First-principles data

HSE06 hybrid DFT gives Sr₃Sn₂GeF₁₈ (Immm, no. 71) a mean bond length at the Ge site for 6-fold coordination of 1.807 Å. r²SCAN+D3(BJ) gives Sc₆SiGe₂Br₆ (C2/m, no. 12) a mean bond length at the Ge site for 6-fold coordination of 2.690 Å and a mean bond length at the Si site for 6-fold coordination of 2.681 Å. r2SCAN meta-GGA predicts that Ge₃Te₄ (C2/m, no. 12) has a mean bond length at the Ge site for 6-fold coordination of 2.918 Å.